AlY2Zn (P4/mmm), (110) facet, 5.0 Å film by N12 (remark: doubtful) -> density of states N(E) averaged over approximately EF ± 0.2 eV 1.145 states/eV per atom